Computed values

Crystal; Functional; Remark; Molar reaction enthalpy Δ_rH at T = 298 K [kJ/mol]
homogeneous gas-phase protolytic reaction between CuCl and HI producing CuI and HCl; CCSD(T)//ωB97X-D3(BJ); the same calculation in ωB97M-V missed its lab check on transition metals' reaction enthalpies; -42.4